r2SCAN meta-GGA predicts that SrPd2In [R-3m] has an a-axis lattice constant of 4.627 angstrom, a c of 15.48 angstrom, a density ρ of 7.208 g cm⁻³, a ⟨d_NN⟩ of 2.807 angstrom and a shortest interatomic contact of 2.718 angstrom.

PET-OMat-S (machine-learned potential) gives CaLaIr4As4 [P4/mmm] a volume per atom of 20 Å3/atom.

r2SCAN meta-GGA gives neutral interstitial chromium in A-site-ordered spinel CuGaCr4S8 (28-atom supercell) (remark: not the ground state; doubtful: the moment doesn't fit the electron count, so bands are partly filled on this k-mesh) a calculated energy gap between occupied and unoccupied states of 0.000 eV.

r2SCAN meta-GGA gives hafnium incorporated on the gold sublattice in L12-ordered Au3Cu (1 in every 24 substituted) an a-axis lattice constant of 4.021 angstrom, an average bond length at the dopant site (12 nearest neighbors) of 2.832 angstrom and a relative change in mean atomic volume of 0.678 %.

r2SCAN+D3(BJ) predicts that a Ca3Mg4Sc(110) slab [P4/mmm] (5.3 Å thick film) has a WF of 3.1 eV.

MACE-MPA-0 (machine-learned potential) predicts that neutral interstitial carbon in Zr8CO3 [C2/m] (relative to the pure elements, supercell of 36 atoms) has an E_f of -1.1 eV.

GGA-PBEsol predicts that Co3Pt2Cu7 [P2/m] has a ΔE_f of 0.0 eV per atom.

r2SCAN meta-GGA gives a neutral Ag vacancy in Pt3Ag2 [R-3m] (35-atom cell) a N(E) within ~0.4 eV of E_F of 0.796 states/eV per atom.